Crystal  Space group  Functional  Hole mass (harmonic mean over directions) [m_e]
ordered MoS1.5Te0.5  Pm  optPBE-vdW  1.107
Al6PAs5  C222  PBEsol+D3  0.250